First-principles data

We ran DFT-HSE06 on Ca2TiO4 (Pbam) and found that its magnetization M is 0.0 μB per atom.

When wurtzite-derived Mg₂PN₃ is calculated with r²SCAN+rVV10, the magnetization M is 0.0 μB per atom.

When Sn₂AsTe (R3m) is calculated with r²SCAN+rVV10, the magnetization M is 0.0 μB per atom.

We ran r²SCAN+rVV10 on AlGaNa₂O₄ (Pc) and found that its magnetization M is 0.0 μB per atom.

When CsFeGe2O6 (I41/a) is calculated with r²SCAN+U, the magnetization M is 0.0 μB per atom.

We ran DFT-r2SCAN on KMo6S12 (P-1) and found that its magnetization M is 0.0 μB per atom.

When TiV(PO4)3 (R-3) is calculated with r²SCAN+U+rVV10, the magnetization M is 0.0 μB per atom.

We ran r²SCAN+U on Co₂Nd₂SrSi₃O₁₂ (I4₁/acd) (remark: 4f moments left out; the magnetic order is undecided) and found that its magnetization M is 0.0 μB per atom.

When Sn₆PtAc₂ (Cmmm) is calculated with DFT-r2SCAN, the magnetization M is 0.0 μB per atom.

When Y₂Te₂Se (R3̄m) is calculated with HSE06+D3, the magnetization M is 0.0 μB per atom.

We ran r²SCAN+rVV10 on Al₃SbTe₂Se (Pca2₁) and found that its magnetization M is 0.0 μB per atom.

When HgY₂₆La₄N₃₀ (P4/mmm) is calculated with DFT-r2SCAN, the magnetization M is 0.0 μB per atom.

When NiWB₂ (Cmcm) is calculated with DFT-r2SCAN (remark: the magnetic order is undecided), the magnetization M is 0.0 μB per atom.

When Ni₂LiH₃ (I4/mmm) is calculated with DFT-r2SCAN (remark: the magnetic order is undecided), the magnetization M is 0.0 μB per atom.

We ran r²SCAN+rVV10 on NaCu2GeSe4 (I-42m) (remark: the magnetic order is undecided) and found that its magnetization M is 0.1 μB per atom.

We ran r²SCAN+rVV10 on Al₂Zn₁₂LiCs (P3̄m1) and found that its magnetization M is 0.0 μB per atom.